Simulation summary

r²SCAN+rVV10 run on wurtzite Al₀.₆₇Sc₀.₃₃N(0001) film sandwiched between two Nb(111) electrodes under short-circuit boundary conditions, 8 cation planes thick, ordered alloy with zigzag chains of the rarer cation, bcc Nb strained to fit the film, abrupt single-domain model, at the interface that the polarization points toward (remark: not checked against measurements; the electrode is strained by up to 5.3%) finished: distance from the film's outermost cations to the electrode's first plane = 2.12 Å, buckling of the electrode's first plane = 0.03 Å, Bader charge of the nearer half of the electrode = -1.19 e/nm², mean Bader charge of the film's outermost N = -2.23 e, greatest height of the film's N beyond its outermost cations = -0.06 Å
r²SCAN+rVV10 run on tetragonal BaTiO₃(001) thin film (space group P4mm) with iron (001) top and bottom electrodes shorted together, 16 cation planes thick, ending in TiO2 below and BaO above, bcc Fe strained to fit the film, abrupt single-domain model, polarized away from the top interface, at the interface that the polarization points away from (remark: not checked against measurements) finished: distance from the film's outermost cations to the electrode's first plane = 2.51 Å, buckling of the electrode's first plane = 0.54 Å, Bader charge of the nearer half of the electrode = 1.30 e/nm², mean magnetic moment in the electrode's first plane = 3.00 μB, mean Bader charge of the film's outermost O = -1.33 e, greatest height of the film's O beyond its outermost cations = 0.31 Å
r²SCAN+rVV10 run on short-circuited RuO₂(100)/Hf₀.₅Zr₀.₅O₂(001)/RuO₂(100) capacitor with a polar Pca2_1 film and O-terminated electrodes, 10 cation planes thick, ordered alloy, rutile RuO2 strained to fit the film, abrupt single-domain model, polarization counted from cubic fluorite, at the interface that the polarization points toward (remark: not checked against measurements; the film reconstructed here) finished: distance from the film's outermost cations to the electrode's first plane = 1.48 Å, buckling of the electrode's first plane = 0.53 Å, Bader charge of the nearer half of the electrode = -2.38 e/nm², mean Bader charge of the film's outermost O = -1.15 e, greatest height of the film's O beyond its outermost cations = 1.25 Å
r²SCAN+rVV10 run on a shorted capacitor of wurtzite Al0.86B0.14N (0001) between V-ended VN(111) electrodes, 8 cation planes thick, ordered alloy with zigzag chains of the rarer cation, rock-salt VN strained to fit the film, single domain, at the interface that the polarization points toward (remark: not checked against measurements; an interface reacted; the film reconstructed here) finished: distance from the film's outermost cations to the electrode's first plane = 2.46 Å, buckling of the electrode's first plane = 0.18 Å, Bader charge of the nearer half of the electrode = 1.13 e/nm², mean Bader charge of the film's outermost N = -2.36 e, greatest height of the film's N beyond its outermost cations = 1.12 Å